3C-SiC (space group F-43m), Al on C's site, charge +3, 2 unpaired electrons, Al relaxed off the site, like an interstitial beside a vacancy by PBEsol (remark: its small supercell probably lowers the symmetry; from a small supercell, whose images affect the defect strongly) → on-site force constant of Al (softest direction) 10.2 eV/Å², on-site force constant of Al (intermediate direction) 19.4 eV/Å², on-site force constant of Al (stiffest direction) 19.7 eV/Å²
AlAs (aluminium arsenide) by HSE06 → on-site force constant of Al (in any direction) 10.2 eV/Å²
cubic boron nitride, substitutional Al impurity at the B site (AlB), neutral by PBEsol → on-site force constant of Al (in any direction) 37.4 eV/Å²
Ge (germanium), Al interstitial (Al_{i}), charge +1 by PBEsol (remark: from a small supercell, whose images affect the defect strongly; the host's gap nearly or wholly closes in this functional) → on-site force constant of Al (in any direction) 5.6 eV/Å²